DFT results

Crystal	Symmetry	Case	Functional	Remark	top zone-centre optical mode [cm⁻¹]
IrRhPt10	C2/m	+4.5% biaxial strain in the (001) plane	r2SCAN	without LO-TO splitting	186
CuAu$_{2}$FrSe$_{2}$	C2/m, No. 12	-	PBEsol	without LO-TO splitting	305
Y4HfZrN6	C2/m	-1.2% biaxial strain in the (001) plane	r2SCAN	without LO-TO splitting	587
LaHBrI	R3m, No. 160	under 1 GPa pressure	HSE06+D3	without LO-TO splitting	988
PdTiB	P$\bar{3}$m1, No. 164	-	PBEsol	without LO-TO splitting	1025
ordered HfS$_{1.5}$Se$_{0.5}$	Pm, No. 6	(100)-plane biaxial strain: -2.25%	PET-MAD-S 1.6+D3(BJ) (machine-learned potential)	without LO-TO splitting	330
NbFeF$_{6}$	Fm$\bar{3}$m, No. 225	-	PET-OMat-S (machine-learned potential)	without LO-TO splitting	623
Ti$_{5}$ZrN$_{6}$	P$\bar{3}$m1, No. 164	-	PBEsol	without LO-TO splitting	597
Al$_{3}$CuRh$_{2}$	P3m1, No. 156	-	PBEsol	without LO-TO splitting	370
ordered GaP$_{0.8}$Sb$_{0.2}$	R3m, No. 160	-	PBEsol	without LO-TO splitting	368
Hf$_{2}$Y	R$\bar{3}$m, No. 166	-	HSE06	without LO-TO splitting	146
manganese aluminum	Pm$\bar{3}$m, No. 221	(110)-plane biaxial strain: -1.6%	r2SCAN	without LO-TO splitting	334
Ti$_{3}$Si	I4/mmm, No. 139	cell parameters taken from Ti$_{3}$Ge	PBEsol	without LO-TO splitting	322
Sc$_{3}$GeSe$_{2}$	Immm, No. 71	uniaxial strain ∥ [100]: +1.5%	HSE12	without LO-TO splitting	264
MnNa$_{3}$H$_{6}$	R$\bar{3}$, No. 148	-	r2SCAN	without LO-TO splitting	1788
CsCl-type ruthenium monosilicide	Pm$\bar{3}$m, No. 221	[110], [001] shear strain component = +3.38%	HSE06	without LO-TO splitting	273
Rh$_{4}$Zr$_{4}$Zn$_{3}$Mg	I4mm, No. 107	uniaxial strain ∥ [001]: -1.6%	PET-OMat-S (machine-learned potential)	without LO-TO splitting	297
AlB3P2Sb2	Cmm2	at 3 GPa	PET-MAD-S 1.6 (machine-learned potential)	without LO-TO splitting	658
ordered InP$_{0.8}$As$_{0.2}$	I$\bar{4}$, No. 82	-	PBEsol	without LO-TO splitting	333
PbTi$_{2}$Zr$_{2}$Sb	I4mm, No. 107	-	MACE-MPA-0 (machine-learned potential)	without LO-TO splitting	241
Cu$_{2}$MoTi$_{3}$	P4/mmm, No. 123	-	PBEsol	without LO-TO splitting	273
rhombohedral In₃GaAlP₅	R3m, No. 160	-	PBEsol	without LO-TO splitting	438
Y3Sc2InN6	C2/m	-	PBEsol	without LO-TO splitting	588
HfFe5	F-43m	at 7.5 GPa	PBEsol	without LO-TO splitting	445